DFT results

HfSeTe, two-dimensional structure, biaxial in-plane strain ε = +4.8% / PBEsol (remark: doubtful) / ionization energy: 4.9 eV
In2SeS, two-dimensional structure, biaxial in-plane strain ε = -2% / LAK (remark: doubtful) / ionization energy: 6.7 eV